{"compound": "splitting of cyclo[C(CH₂CH₃)CH₂CH₂CH₂CH₂] into cyclo[C(CH₂CH₃)CH₂CH₂CH₂CH] and atomic hydrogen on silicon-terminated IrSi(011) (all species adsorbed, axes b < a < c)", "method": "r2SCAN+rVV10//rev-vdW-DF2", "remark": "not checked against measurements", "ΔE of reaction with adsorbates at infinite separation [eV]": 0.23}
{"compound": "(0001)-oriented Ru with a (2×2) superstructure of hcp-bound O (one O per four surface Ru atoms)", "system": "aniline adsorbed, 1.01 nm² cell", "method": "optB88-vdW//r2SCAN+rVV10", "remark": "not checked against measurements", "molecular adsorption energy (negative if bound) [eV]": -1.64}
{"compound": "amorphous HfO₂ with a surface F density of 6.7 nm⁻²", "system": "full inhibitor layer of butanethiol (bound by BuSH + F* → C4H9S* + HF), 1.19 nm² cell, 4.2 molecules per nm²", "method": "rev-vdW-DF2//r2SCAN+rVV10", "remark": "r2SCAN+rVV10 missed its lab check on layers' densities and losses; one patch of a glass that a learned potential made; sensitive to the site; the full layer is unfavourable at 200 °C and 100 Pa; the slab has a lower form; this layer may not form", "mean ΔE_rxn per molecule [eV]": 0.38, "reaction energy for refilling the vacancy left by the most weakly bound molecule [eV]": 0.66}
{"compound": "hydrogen incorporated at one Si lattice site 3.1 Å beneath the Si-terminated (111) surface of TiSi₂ (C54)", "system": "axes a < b < c, H sits at the side of the vacancy, whose formation is included", "method": "rev-vdW-DF2", "remark": "the clean surface is partly reconstructed", "height h of H above the top atoms of the bare surface [Å]": -4.17, "off-site relaxation distance of hydrogen [Å]": 1.13, "H–Ti NN distance [Å]": 1.86, "H–Si NN distance [Å]": 2.16, "net Bader charge of H [e]": -0.44, "maximum atomic displacement d_max in the host [Å]": 1.04}
{"compound": "gas-phase reaction FeCp2 + HF → FeCpF + CpH", "method": "ωB97M(2)//PBE0-D3(BJ)", "remark": "not checked against measurements; far from the other functionals; the products need a change of spin; the barrier from the reactants' complex may be much higher", "apparent enthalpy barrier of the single step at 298 K, relative to infinitely separated reactants [kJ/mol]": 291.7}
{"compound": "dissociative attachment of a free electron to IrBr(CO)₂ (gas phase, products Ir(CO)₂⁻ and Br)", "method": "PBE0-D3(BJ)//ωB97X-D3(BJ)", "remark": "not checked against measurements", "reaction threshold energy from thermochemistry at 0 K [eV]": 1.45}
{"compound": "indium gallium zinc oxide (ZnInGaO₄)", "space_group": "No. 160", "system": "lead on the indium site", "method": "DD-RSH-CAM", "remark": "spin-orbit coupling matters here, and is left out; the host's gap may be too wide; this method missed its lab check", "(1+/1−) thermodynamic transition level above the valence band edge [eV]": 3.82, "(1+/1−) thermodynamic transition level below the conduction band edge [eV]": 0.65}
{"compound": "wurtzite GaN alloyed with La at 33.3% of the cation sites", "system": "(0001) film at -3% biaxial strain, one quasi-random Ga32La16N48 cell, single domain", "method": "r2SCAN+rVV10", "remark": "not checked against measurements; functionals disagree widely", "stress-form piezoelectric constant (e33) [C m⁻²]": -0.52}
{"compound": "Sr-doped polar orthorhombic ZrO₂ (Pca2₁) with Sr on 6.25% of cation sites and charge-compensating vacancies on 3.12% of O sites", "system": "(111) film at -2% biaxial strain, one quasi-random Zr30Sr2O62 cell, single domain, axis 1 the long one and 3 along the polarization as counted from fluorite", "method": "r2SCAN+rVV10", "remark": "not checked against measurements", "C11 [GPa]": 366, "C22 [GPa]": 354, "C33 [GPa]": 355, "C23 [GPa]": 123, "C13 [GPa]": 129, "C12 [GPa]": 158}
{"compound": "cubic boron phosphide", "system": "antimony on the phosphorus site, neutral", "method": "DFT-r2SCAN", "diagonal element of the isotropic on-site force-constant matrix of Sb [eV/Å²]": 23.4}
{"compound": "the gas-phase dissociative ionization e⁻ + WCpH2 → WCpH⁺ + H + 2 e⁻", "method": "ωB97M-V//ωB97X-D3(BJ)", "remark": "not checked against measurements; a ground state's spin is unsure", "reaction threshold energy from thermochemistry at 0 K [eV]": 9.42}
{"compound": "monoclinic HfO2(010) between Pt(111) electrodes", "system": "O atom (bonded to 2 Hf at 2.00 to 2.06 Å and 1 Pt at 2.07 Å; 2.0 Å into the monoclinic HfO2(010) from the electrode's outer plane) in a stack", "method": "LAK ΔSCF on r2SCAN geometries", "remark": "atoms' shifts narrowly missed their lab check; one small model of the interface; the shift's zero is unsure by a few tenths of an eV", "O 1s core-electron binding energy shift (ΔCEBE), zeroed at the mean 3 to 5.5 Å from the metal in the monoclinic HfO₂(010) layer [eV]": -0.45}